Computed values

W2GeSi3 (P4/nmm), (001) surface, slab: large by RPBE → adsorption energy of C by RPBE 2.21 eV, adsorption energy of O by RPBE 0.70 eV, adsorption energy of C less that of O by RPBE 1.51 eV
tetragonal Sc-Pt-Zn compound ScPt4Zn3(104) surface (#123), slab: large by RPBE → adsorption energy of C by RPBE 3.13 eV, adsorption energy of O by RPBE -1.45 eV, adsorption energy of C less that of O by RPBE 4.58 eV
NbCoSi (Pnma), slab: large by RPBE (remark: +1.44 eV on another face) → adsorption energy of C by RPBE 1.80 eV
tetragonal B10C10Ca4Th(001) surface (#83) by RPBE → adsorption energy of C by RPBE 2.54 eV
orthorhombic TmRhGe (thulium rhodium germanide) (#62), (101) surface by RPBE → adsorption energy of C by RPBE 2.69 eV
orthorhombic Fe-Co-Ni compound FeCo2Ni2(511) surface (#65) by RPBE → adsorption energy of C by RPBE 2.28 eV, adsorption energy of O by RPBE -0.12 eV, adsorption energy of C less that of O by RPBE 2.39 eV
trigonal TaPt27Au17B6 (tantalum platinum gold boride) (#156), (0001) surface, slab: large by RPBE (remark: relaxed again to a volume 9% larger than its try's) → adsorption energy of C by RPBE 3.66 eV, adsorption energy of CH3 by RPBE 1.09 eV, adsorption energy of C less that of CH3 by RPBE 2.56 eV
AcPtSn (P-62m), (10-10) surface by RPBE → adsorption energy of C by RPBE 2.89 eV, adsorption energy of CH3 by RPBE 0.51 eV, adsorption energy of C less that of CH3 by RPBE 2.38 eV